Formula, Space group, Theory, Result
trigonal GaAl2AsSb2, P3m1, PBE, elastic modulus C44 28.05 GPa
Li2MgBi, P4/mmm, PET-OMAD-S (machine-learned potential), elastic modulus C44 26.34 GPa; isotropic Poisson ratio (VRH) 0.150; isotropic aggregate VP 3.694 km s⁻¹; transverse wave speed cT in a polycrystalline solid 2.371 km s⁻¹; θD from elastic constants 283.3 K
ThS, Fm-3m, PBEsol, elastic modulus C44 9.02 GPa; isotropic Poisson ratio (VRH) 0.362
HfCrN2, P-6m2, PET-OMat-S (machine-learned potential), elastic modulus C44 152.6 GPa; isotropic Poisson ratio (VRH) 0.273; isotropic aggregate VP 6.724 km s⁻¹; transverse wave speed cT in a polycrystalline solid 3.755 km s⁻¹; θD from elastic constants 580.3 K
tetragonal magnesium cadmium zinc oxide (Mg2CdZnO4), P4/mmm, MACE-MPA-0 (machine-learned potential), elastic modulus C44 77.57 GPa
Al2SeS, P-6m2, PET-OMat-S+D3(BJ) (machine-learned potential), elastic modulus C44 9.14 GPa; isotropic Poisson ratio (VRH) 0.258
rhombohedral ScLuBiAlO6, R3, SevenNet-l3i5 (machine-learned potential), elastic modulus C44 64.18 GPa; isotropic Poisson ratio (VRH) 0.303; isotropic aggregate VP 5.581 km s⁻¹; transverse wave speed cT in a polycrystalline solid 2.965 km s⁻¹; θD from elastic constants 426.3 K
tetragonal strontium lead titanium oxide (Sr2PbTiO6), P4/mmm, MACE-MPA-0 (machine-learned potential), elastic modulus C44 62.41 GPa